low-cristobalite SiO$_2$(101) (single-silanol coverage: 4.9 nm⁻²), band of the bend of OH bonded to Si (mixed with the Si-O stretch of OH bonded to Si; motion of the slab's own bonds; the lower in wavenumber of 2 such; one mode per cell) at the reacting site after the step O-SiMe3* + [AlMe2(OiPr)]2 → O-Al2Me3(OiPr)2* + SiMe4 (earlier: SiMe3(NMe2) binds at O-H and loses NMe2 as HNMe2), computational cell 1.6 nm² in area
functional: DFT-PBEsol
remark: not checked against measurements; the product may have lower forms; rough, from few k-points
IR intensity per cell summed over both in-plane directions: 93 km/mol